Mo2SmNaO8 [I-4, tetragonal], temperature: 300 by DFT (r2SCAN) -> lattice thermal conductivity in its best direction at 300 K by the Boltzmann equation in r2SCAN 3.01 W/(m K), mean lattice thermal conductivity with one isotope of each element at 300 K by the Boltzmann equation in r2SCAN 2.91 W/(m K), share of the heat-carrying phonons' scattering that is by four-phonon collisions at 300 K by the Boltzmann equation in r2SCAN 5.9 %, free path beyond which half of the heat is carried at 300 K by the Boltzmann equation in r2SCAN 16.4 nm, lattice thermal conductivity along a at 300 K by the Boltzmann equation in r2SCAN 3.01 W/(m K), lattice thermal conductivity along b at 300 K by the Boltzmann equation in r2SCAN 3.01 W/(m K)